Simulation summary

Formula; Symmetry; Case; Functional; Mean outward shift of the defect site's first shell of neighbours [Å]; Largest shift of a host atom [Å]
Na4FeO3; Cc; neutral Na vacancy (site 1 of 4), 32-atom cell; GGA-PBEsol; 0.232; 0.596
ordered InAs0.2Sb0.8; Cm, #8; neutral vacancy on the In sublattice (V_{In}) (site 2 of 5), 30-atom cell; r²SCAN; -0.385; 0.448